DFT results

Within r2SCAN meta-GGA, Mo2Cr4Ga3C3 (C2/c) is found to have a nearest neighbours (Cr–C) of 1.98 Å, a nearest neighbours (Mo–C) of 2.07 Å and a nearest neighbours (Cr–Ga) of 2.63 Å. PbFe3O(PO4)3 (#11) was studied in r2SCAN+U, where its elastic constant (C46) equals -2.8 GPa.